First-principles data

Task: estimate the DFT-HSE06 result for LaF$_{3}$ [Pnma, no. 62].
Answer: computed E$_{g}$ (direct) 9.74 eV
Experiment gives LaF3 (P-3c1) a band gap of 10.0 eV (approximate value).